With ωB97M-V//r²SCAN+rVV10, we obtain for tetrakis(dimethylamido)hafnium adsorbed on a full inhibitor layer of butylamine (bound by BuNH2 + OH* → C4H10N* + H2O; 4.2 per nm²), less one molecule per cell, on amorphous HfO<sub>2</sub> surface bearing 6.7 OH groups per nm² (1.19 nm² cell) (remark: not checked against measurements; one patch of a glass that a learned potential made; the adsorbed precursor has a lower state, perhaps behind a barrier) a molecular ΔE<sub>ads</sub> (negative for binding) of -0.96 eV.

With optB88-vdW//r²SCAN+rVV10, we obtain for tricarbonyl(trimethylenemethane)ruthenium adsorbed on a full inhibitor layer of aniline (bound by aniline → C6H6N* + ½ H2; 2.6 per nm²), less one molecule per cell, on Mo(110) (clean surface) (1.54 nm² cell) (remark: not checked against measurements; the adsorbed molecule has taken so much charge that it has all but reacted) a molecular ΔE<sub>ads</sub> (negative for binding) of -4.54 eV.

With optB88-vdW//r²SCAN+rVV10, we obtain for MoO2Cl2 adsorbed on a full inhibitor layer of 1,2-ethanedithiol (bound by ethanedithiol + NH2* → C2H5S2* + NH3; 3.4 per nm²), less one molecule per cell, on amorphous Si3N4 with 4.3 NH2 and 4.3 NH per nm² (1.16 nm² cell) (remark: not checked against measurements; one patch of a glass that a learned potential made; the reference layer relaxed to a lower form; the slab has a lower form) a molecular ΔE<sub>ads</sub> (negative for binding) of -0.89 eV.

Calculations on HfCl4 adsorbed on Cl-covered α-cristobalite SiO<sub>2</sub>(101) (Cl coverage 4.9 nm⁻²) (1.63 nm² cell) with rev-vdW-DF2//r²SCAN+rVV10 (remark: not checked against measurements) yield a molecular ΔE<sub>ads</sub> (negative for binding) of -0.29 eV.

Calculations on H2O adsorbed on a full inhibitor layer of acetylacetone (enol) (bound by Hacac → C5H7O2* + ½ H2; 2.7 per nm²) on W(110) (clean surface) (1.48 nm² cell) with RPBE//r²SCAN+rVV10 (remark: r2SCAN+rVV10 missed its lab check on layers' densities and losses) yield a molecular ΔE<sub>ads</sub> (negative for binding) of 0.35 eV.

With rev-vdW-DF2//r²SCAN+rVV10, we obtain for tetrakis(dimethylamido)zirconium adsorbed on a full inhibitor layer of acetic acid (bound by AcOH → C2H3O2* + ½ H2; 5.6 per nm²), less one molecule per cell, on bare TiN(100) (1.78 nm² cell) (remark: not checked against measurements; its electronic state is in doubt) a molecular ΔE<sub>ads</sub> (negative for binding) of -0.98 eV.

With ωB97M-V//r²SCAN+rVV10, we obtain for bis(ethylcyclopentadienyl)ruthenium adsorbed on a full inhibitor layer of (dimethylamino)trimethylsilane (bound by SiMe3(NMe2) + H* → SiC3H9* + C2H7N; 3.0 per nm²), less one molecule per cell, on hydroxylated ZrO<sub>2</sub>(-111) in the monoclinic phase, with 4.5 bridging OH/nm² (1.33 nm² cell) (remark: not checked against measurements) a molecular ΔE<sub>ads</sub> (negative for binding) of -1.27 eV.

With optB88-vdW//r²SCAN+rVV10, we obtain for tricarbonyl(2,3-dimethylbutadiene)ruthenium adsorbed on a full inhibitor layer of butanal (bound by butanal → C4H7O* + ½ H2; 3.8 per nm²) on Ru(0001) (clean surface) (1.57 nm² cell) (remark: not checked against measurements) a molecular ΔE<sub>ads</sub> (negative for binding) of -0.75 eV.

Calculations on (cyclopentadienyl)tris(dimethylamido)hafnium adsorbed on a full inhibitor layer of benzotriazole (bound by benzotriazole → C6H4N3* + ½ H2; 4.7 per nm²), less one molecule per cell, on Cu(111) (clean surface) (1.48 nm² cell) with rev-vdW-DF2//r²SCAN+rVV10 (remark: not checked against measurements) yield a molecular ΔE<sub>ads</sub> (negative for binding) of -0.67 eV.

With optB88-vdW//r²SCAN+rVV10, we obtain for (dimethylamino)dimethyl(octyl)silane adsorbed on amorphous Al<sub>2</sub>O<sub>3</sub> surface bearing 7.2 OH groups per nm² (2.22 nm² cell) (remark: not checked against measurements; crowded by its periodic images; one patch of a glass that a learned potential made; the slab has a lower form) a molecular ΔE<sub>ads</sub> (negative for binding) of -2.00 eV.